{"compound": "rhombohedral AlO6ScY2", "space_group": "No. 146", "method": "PBE", "remark": "without LO-TO splitting", "ω_max(Γ) [cm^-1]": 623}